Computed values

Calculations on monoclinic Cd₃Al₃Sb₃S₂O (space group Cm) with DFT-PBEsol yield a highest Γ-point phonon frequency of the simulation cell of 637.1 cm^-1 and an energy of mixing ΔE_mix (reference states: CdAlSbS and CdAlSbO, both in space group R3m) of 7.659 meV/atom. Calculations on Ni2CoIn3 (space group Cmmm) with MACE-MPA-0 (machine-learned potential) yield a shear modulus (VRH average) of 43.03 GPa, a VRH-averaged elastic modulus E of 111.3 GPa, a Poisson's ratio (Hill) of 0.293, a longitudinal acoustic velocity (polycrystalline average) of 4.235 km/s, an isotropic aggregate VS of 2.291 km/s and a Debye temperature ΘD from the average sound velocity of 292.7 K. Calculations on tetragonal Sc₂InAl₂N₅ (space group I4mm) with DFT (LDA) yield a CBM effective mass of 0.25 m0. With DFT-r2SCAN, we obtain for triclinic HgGaAlS₃Se (space group P1) a total (electronic + ionic) dielectric constant of 11.0. With DFT-PBEsol, we obtain for monoclinic CdZn₅S₄Te₂ (space group Cm) (remark: without LO-TO splitting) an ω_max(Γ) of 312 cm^-1. Calculations on orthorhombic YPb₂ (space group Cmcm) ((100) in-plane biaxial strain of +1.5%) with DFT-PBEsol yield a total energy per atom referenced to zero strain of 3.531 meV/atom and an avg. in-plane stress (+ = tension) of 1.328 GPa. Experiment gives Ni2P (P-62m) a resistivity of 32 μΩ cm (293 K). Calculations on Ni2P (space group P-62m) with DFT-PBEsol yield an ab-plane electron-phonon resistivity at 300 K of 37.13 μΩ cm, a c-axis resistivity due to electron-phonon scattering at 300 K of 37.13 μΩ cm, a dimensionless electron–phonon coupling λel-ph of 0.432 and a mean free path of electrons at 300 K of 3.747 nm. With r²SCAN+rVV10, we obtain for orthorhombic HfTiNbPd (space group Cmm2) a density of electronic states g(E) within roughly 0.4 eV on either side of the Fermi level of 0.911 states/eV per atom. Calculations on tetragonal Sr₃La₂O₅Te (space group P4/mmm) with DFT-PBEsol (remark: without LO-TO splitting) yield an ω_max(Γ) of 550 cm^-1. With DFT-r2SCAN, we obtain for tetragonal TaPt (space group P4/nmm) a ΔHf of -0.68 eV per atom. Calculations on orthorhombic Eu₄AgAs (space group Cmmm) with HSE06+D3(BJ) yield a lowest zone-center optical phonon frequency (negative if imaginary) of 54.65 cm^-1. Calculations on monoclinic Rb₂HfCl₂I₄ (space group C2/m) (uniaxial strain ε = -0.5% along [100]) with mBEEF yield a calculated Eg of 2.80 eV.